{"compound": "dimerized Si(100) (2×1) fully covered by OH/H pairs, one per dimer, with the OH groups in line along one side of the row", "system": "Ru atom (in O3Ru; bonded to 3 O, and to Si of the surface) of reacted RuO4 (split into O2Ru (on Si) and 2 × O (on Si)), coverage = 0.85/nm2", "method": "r2SCAN ΔSCF on r2SCAN+rVV10 geometries", "remark": "its lab check passed, but had no case like this; its calibration, in a metal, may not carry over; other products may be lower; less sure, as electrons probably drifted into a level that the hole pulls down; less sure for a transition metal in a compound", "Ru 3d5/2 binding energy (referenced to the vacuum level of the adsorbate-free surface, calibrated to one measured line) [eV]": 283.82}
{"compound": "interstitial H in amorphous In-Ga-Zn oxide (In:Ga:Zn = 1:2:1)", "system": "mean over sites", "method": "HSE06 (relaxed in HSE06)", "remark": "a learned potential made the glass; not checked against measurements; some of its traps are shallow in r2SCAN, and may ionise in a larger cell", "relative energy of OH beside two trapped electrons with respect to the hydride (q = -1) [eV]": -0.28}
{"compound": "atomic O adsorbed on Cu(100), with half a layer of Cl in fourfold hollows (c(2×2))", "system": "coverage 0.99 per nm²", "method": "r2SCAN+rVV10", "net charge of the adsorbed species by Bader partitioning [e]": -1.12, "adsorbate-induced work function change [eV]": 0.29, "adsorbate spin magnetic moment from Hirshfeld partitioning (absolute value) [Bohr magnetons]": 0.00}
{"compound": "amorphous-phase InGaZnO4", "system": "O atom (bonded to 1 In and 2 Ga; 2.78 Å from the defect) at an O vacancy holding one H (charge -1; as H on metal; the missing O was bonded to 3 In and 1 Zn; nearest metals Zn at 1.7 Å, In at 2.0 Å, In at 2.3 Å, In at 2.3 Å and Zn at 3.0 Å)", "method": "LAK on r2SCAN geometries", "remark": "such values missed their lab check; a learned potential made the glass; it may ionize in a larger cell; metals trap two of the electrons, and in HSE06 such forms are almost never as stable as charge +1", "¹⁷O NMR quadrupolar coupling parameter C_Q [MHz]": 3.89}
{"compound": "In substituting for one Ta atom at a depth of 4.2 Å in Si-terminated TaSi2(10-12)", "method": "RPBE on rescaled rev-vdW-DF2 geometries", "remark": "the same calculation in rev-vdW-DF2 missed its lab check on pure metals", "ΔE_sub (In from InH3(g) − 3/2 H2(g), Ta to Ta(s)) [eV]": 2.75}
{"compound": "substitutional N on an O site with added H near the amorphous Al2O3/amorphous InGaZnO4 interface", "system": "within non-crystalline InGaZnO4, 2.7 Å from interface no. 2", "method": "HISS", "remark": "one site in one model; not checked against measurements", "hydrogen binding energy (positive when bound, relative to the free atom) for a charge-conserving reaction at q = 0 [eV]": 4.68}
{"compound": "gaseous Ru(Si(OSiH3)3)Cp(CO)2", "method": "ωB97X-D3(BJ)", "μ_tot [D]": 3.87}
{"compound": "amorphous Si3N4, surface groups: 4.3 NH2/nm² + 4.3 NH/nm²", "system": "reaction RuO4 → RuO4* (in which the surface's Si-N bond parts) at a full inhibitor layer of HCOOH (bound by HCOOH + NH2* → CHO2* + NH3; 4.3 per nm²), less one molecule per cell,, slab cell with a surface area of 1.16 nm²", "method": "optB88-vdW//r2SCAN+rVV10", "remark": "not checked against measurements; its edge-sharing tetrahedra may be unusually reactive; one patch of a glass that a learned potential made; other bonds change too; the slab has a lower form", "reaction energy from the separated reactants to the adsorbed products [eV]": 0.44}
{"compound": "rutile TiO2 with 1 Ti replaced by In and 1 by Sb in a supercell of 8 formula units", "system": "lowest-energy arrangement identified, zero stress, space group Cm (No. 8), axes of the ideal rutile cell with a ≤ b", "method": "PBEsol", "remark": "not checked against measurements; undoped rutile TiO2 comes out much too soft; includes local shifts around the defects", "mean polar off-centring of titanium along the a axis [angstrom]": 0.050, "mean polar displacement Δ_Ti along b [angstrom]": 0.050, "mean Ti polar displacement ⟨u_c⟩ [angstrom]": 0.071}
{"compound": "gaseous Ta(NEt)(OMe)3", "method": "PBE0-D3(BJ)", "Ta-L bond length (L bound through N) [angstrom]": 1.767, "Ta-L bond length (L bound through O) [angstrom]": 1.894, "intrinsic atomic orbital charge on the central Ta [e]": 1.62, "net atomic charge of the central tantalum atom by Bader partitioning [e]": 2.75}
{"compound": "aqueous-phase ligand exchange between [Zr(OH)4(H2O)2] and HNO2 yielding [Zr(NO2)(OH)3(H2O)2] + H2O", "system": "ligand, in any protonation state: nitrite", "method": "PBE0-D3(BJ)/SMD//B3LYP-D4 with 12 explicit outer waters", "remark": "not checked against measurements, and ωB97M-V/SMD's mean absolute error on binding constants is 1.8 log units", "log K at 25 °C": 3.8}
{"compound": "aluminum and tantalum co-doped ZrO2, monoclinic P21/c polymorph, 12.5% and 12.5% of cation sites respectively", "system": "zero pressure, one Zr24Al4Ta4O64 SQS", "method": "HSE06 on r2SCAN+rVV10 geometries", "remark": "not checked against measurements", "total energy difference with respect to the polar Pca2_1 polymorph [meV per formula unit]": -61.9}